AgCs2GeBr4Cl2 [P-3m1, trigonal] by r2SCAN+rVV10 => magnetic moment per atom 0.0 Bohr magnetons per atom
CdBiO2Br [I4mm, tetragonal] by r2SCAN+D3 => magnetic moment per atom 0.0 Bohr magnetons per atom
SrSbF [P4/nmm, tetragonal] by r2SCAN+rVV10 => magnetic moment per atom 0.0 Bohr magnetons per atom
CaGeP2S6 [P2_1, monoclinic] by DFT (r2SCAN) => magnetic moment per atom 0.0 Bohr magnetons per atom
KF3 [R-3m, rhombohedral] by DFT (r2SCAN) => magnetic moment per atom 0.0 Bohr magnetons per atom
HfK4Te3Cl2 [P2_1/m, monoclinic] by r2SCAN+rVV10 => magnetic moment per atom 0.0 Bohr magnetons per atom
GaRbSe2 [I4/mcm, tetragonal] by DFT (r2SCAN) => magnetic moment per atom 0.0 Bohr magnetons per atom
normal spinel lithium zinc chloride by r2SCAN+rVV10 => magnetic moment per atom 0.0 Bohr magnetons per atom
Ca3Sb2 (tricalcium diantimonide) [P-3m1, trigonal] by DFT (r2SCAN) => magnetic moment per atom 0.0 Bohr magnetons per atom
ThO(CO3) [Pmm2] by r2SCAN+rVV10 => magnetic moment per atom 0.0 Bohr magnetons per atom
Rb2LuSi4O10F [P21/m] by DFT (r2SCAN) => magnetic moment per atom 0.0 Bohr magnetons per atom
AgNO3 [P-421m] by r2SCAN+rVV10 => magnetic moment per atom 0.0 Bohr magnetons per atom